Computed values

1. rutile SnO2 (P42/mnm), N on O's site next to Sb on Sn's site, charge +1, spin 1/2, about Cs symmetry, nucleus: O with 3 Sn at 2.06 to 2.08 Å, 2.94 Å from the atom with the most spin, mean of 2 alike: r2SCAN on HSE06 geometries ¹⁷O NQCC 6.28 MHz, Voronoi atomic spin population ρ 0.014 electrons